PBE0-D3(BJ) predicts that the gas-phase reaction Si(NMe2)3(OPh) → Si(NMe2)3 + OPh (remark: not checked against measurements) has a reaction enthalpy for bond cleavage at 298 K of 417.8 kJ mol⁻¹ and a molar reaction entropy Δ_rS_m at 298 K and 1 bar of 210 J/(mol K).

PBE0-D3(BJ) gives the gas-phase reaction As(OSiMe3)3 → As(OSiMe3)2 + OSiMe3 (remark: not checked against measurements) a reaction enthalpy for bond cleavage at 298 K of 385.9 kJ mol⁻¹ and a molar reaction entropy Δ_rS_m at 298 K and 1 bar of 212 J/(mol K).

r2SCAN-D4//PBE0-D3(BJ) predicts that the gas-phase reaction WOI4 → WOI3 + I has a reaction enthalpy for bond cleavage at 298 K of 129.7 kJ mol⁻¹.

ωB97M(2)//PBE0-D3(BJ) predicts that the gas-phase reaction Hf(iBu)4 → Hf(iBu)3 + iBu (remark: not checked against measurements) has a reaction enthalpy for bond cleavage at 298 K of 334.6 kJ mol⁻¹.